crystal & symmetry & functional & effective mass of holes in the a–b plane [m_0] & effective hole mass along the crystallographic c axis [m_0] \\
\hline
1T-Sc2CCl2 & P-3m1 & r2SCAN+rVV10 & 1.3 & 45 \\
yttrium selenide fluoride (YSeF) & P6$_{3}$/mmc & DFT (r2SCAN) & 0.55 & 2.1 \\